Simulation summary

At the PBEsol level, SnZn2SeS3 (space group Cm) shows a formation energy of -0.58 eV/atom.
According to WC, CuNiRhHf (space group Pmmm) has a formation energy of -0.56 eV/atom.
At the PET-OMat-S (machine-learned potential) level, AlInAg2S2Se2 (space group C2) shows a formation energy of -0.56 eV/atom.
According to r2SCAN, Bi2Cs2O5 (space group P1) has a formation energy of -1.33 eV/atom.